According to HSE06-D3(BJ)//r2SCAN+rVV10, the etch step (*Ge)GeH2F + HCl(g) → *GeH + GeH2ClF(g) (HCl breaking the last Ge-Ge back bond) on H-terminated Ge(111) (one H per surface Ge atom) (1.25 nm² surface cell) (remark: its k-points omit Γ, so the gap may be too wide) has a lowest unoccupied orbital energy ε_LUMO of the slab relative to E_vac (post-step, any volatile product removed) of -3.06 eV. According to HSE06-D3(BJ)//r2SCAN+rVV10, the etch step (*N)2SiF2 + HF(g) + H2O(g) → (*N)SiF3 + *NH + H2O(g) (HF breaking the Si-N back bond, with H2O as the proton's relay; once the site has reacted with 1 HF) on β-phase Si₃N₄ (101̄0) surface functionalized with NH₂ at 4.5 groups/nm² and NH at 4.5 groups/nm² (1.32 nm² surface cell) has a lowest unoccupied orbital energy ε_LUMO of the slab relative to E_vac (post-step, any volatile product removed) of -0.95 eV. According to HSE06-D3(BJ)//r2SCAN+rVV10, the reaction CH3* + H* → CH4(g) (recombinative desorption) at two neighbouring top atoms (C-CH3 and C-H) on diamond(111) that is otherwise H-covered (0.88 nm² supercell) (remark: its k-points omit Γ, so the gap may be too wide) has a lowest unoccupied eigenvalue of the final-state slab (E_vac = 0, any gas-phase product removed) of -1.58 eV. According to HSE06-D3(BJ)//r2SCAN+rVV10, the etch step (*O)SiF3 + *Si-F → *O-*Si + SiF4(g) (SiF4 leaving, with a neighbour's F; once the site has reacted with 1 HF) on α-quartz SiO2(0001) with 9.7 F per nm² (1.44 nm² cell) (remark: one edge is a state of the slab's back) has a lowest unoccupied orbital energy ε_LUMO of the slab relative to E_vac (post-step, any volatile product removed) of -2.34 eV. At the r2SCAN+rVV10 level, the etch step *Ga + *AsH2 + HCl(g) → *Ga-Cl + AsH3(g) (HCl turning AsH2 into AsH3, with its Cl going to Ga; once the site has reacted with 2 HCl) on adsorbate-free In₀.₅Ga₀.₅As(110) (1.46 nm² surface cell) (remark: its k-points omit Γ, so the gap may be too wide; the alloy is an ordered stand-in) shows a lowest unoccupied orbital energy ε_LUMO of the slab relative to E_vac (post-step, any volatile product removed) of -4.34 eV. According to HSE06-D3(BJ)//r2SCAN+rVV10, the reaction PH3(g) + CH3* → PH2* + CH4(g) (exchange with a surface group; the molecule's H atom bonds to the surface group's C atom, and the rest of the molecule stays on the surface) at a surface Ga atom on otherwise clean GaP(110) surface (H on an adjacent P atom, 1.25 nm² surface cell) (remark: its k-points omit Γ, so the gap may be too wide) has a lowest unoccupied eigenvalue of the final-state slab (E_vac = 0, any gas-phase product removed) of -3.63 eV. At the HSE06-D3(BJ)//r2SCAN+rVV10 level, the reaction O-H* + Hf(NMe2)4 → O-Hf(NMe2)3* + HNMe2 (first ligand exchange) on hydroxylated m-HfO₂(1̄11) with 2.3 terminal OH, 2.3 bridging OH and 2.3 H₂O per nm² (1.31 nm² supercell) shows a lowest unoccupied eigenvalue of the final-state slab (E_vac = 0, any gas-phase product removed) of -1.10 eV.